Sc(Me-amd)Cp adsorbed on Al/Sc-terminated Al3Sc(111), Me-amd: N,N'-dimethylacetamidinate by rev-vdW-DF2 → minimum adsorbate–surface Sc–Al distance 2.83 Å, minimum Sc-Sc bond length between adsorbate and surface 3.50 Å, minimum adsorbate–surface N–Sc distance 2.35 Å, max. Sc-N bond length (adsorbate) 2.31 Å, max. C-N bond length (adsorbate) 1.48 Å, max. Sc-C bond length (adsorbate) 2.65 Å